Computed values

anatase TiO2 (101) (bulk I41/amd, free-standing slab, 6 cation layers) (Ba-doped on Ti sites in a 2×1 cell, 1 Ba and 1 O vacancy per 39 Å² cell, bare, dopants in the outermost cation layer) was studied in LDA on r2SCAN+rVV10 geometries (remark: not checked against measurements), where its solution energy (taking up rock-salt BaO and giving off rutile TiO2) equals -0.556 eV per Ba and its doping-induced change in the vacuum level difference (dopant-side surface minus opposite surface) equals -2.43 eV.